Computed values

Compound & System & Theory & Remark & Al-I bond length in the transition state (breaking bond) [angstrom] & abs(ν$_{imag}$) at the TS, rigid slab [cm-1] & Q$_{ads}$^TS (Bader, net) [e] & ΔZPE‡ (forward) [eV] \\
\hline
reaction AlI3* → AlI2* + I* on Al-terminated θ-CuAl2(001) precovered with 1.1 iPr-amd per nm² & 1.83 nm² cell, iPr-amd: N,N'-diisopropylacetamidinate & rev-vdW-DF2 & the surface itself rearranges; the layer rearranges into a higher form than its reference, and a lower one may exist & 3.18 & 41 & -1.31 & -0.01 \\
reaction AlCpI2* → AlCpI* + I* on Al-terminated D023-ZrAl3(110) & - & rev-vdW-DF2 & - & 3.37 & 21 & -1.26 & 0.00 \\